At the r2SCAN level, AuCe2P2O (P-1, triclinic) shows a linear pressure coefficient of E_g of -33.8 meV/GPa, a theoretical volumetric deformation potential of the energy gap of 2.76 eV, a theoretical hydrostatic deformation potential of the lowest direct gap (dE/d ln V) of 2.50 eV, a logarithmic volume derivative of the magnetic moment of 0.23 and a bulk modulus B of 81.7 GPa.